Simulation summary

MoVN$_{2}$ in #156
functional: PET-OMat-S (machine-learned potential)
arithmetic mean of the Voigt and Reuss shear moduli: 229.8 GPa
Young's modulus E in the Hill approximation: 563.6 GPa
elastic modulus C$_{11}$: 606.8 GPa
elastic modulus C$_{12}$: 190.8 GPa
elastic modulus C$_{13}$: 183.2 GPa
elastic modulus C$_{33}$: 779.2 GPa

ordered Hf$_{0.5}$Zr$_{2.5}$N$_{4}$ in #82
functional: PET-OMat-S (machine-learned potential)
arithmetic mean of the Voigt and Reuss shear moduli: 23.14 GPa
Young's modulus E in the Hill approximation: 65.32 GPa
maximum zone-centre vibrational frequency of the computational cell: 761.7 cm⁻¹
mixing enthalpy with respect to I$\bar{4}$3d Hf$_{3}$N$_{4}$ and I$\bar{4}$3d Zr$_{3}$N$_{4}$: 0.146 meV per atom
Poisson's ratio (Voigt–Reuss–Hill average): 0.411

Ta3NbN4O4 in Cm
functional: MACE-MPA-0 (machine-learned potential)
arithmetic mean of the Voigt and Reuss shear moduli: 63.97 GPa
Young's modulus E in the Hill approximation: 173.3 GPa
Poisson's ratio (Voigt–Reuss–Hill average): 0.355

Ti$_{2}$ZrSc$_{4}$O$_{12}$ in #148
functional: SevenNet-0+D3(BJ) (machine-learned potential)
arithmetic mean of the Voigt and Reuss shear moduli: 83.65 GPa
Young's modulus E in the Hill approximation: 216.8 GPa
elastic modulus C$_{11}$: 328.7 GPa
elastic modulus C$_{12}$: 160.4 GPa
elastic modulus C$_{13}$: 130.0 GPa
elastic modulus C$_{33}$: 185.7 GPa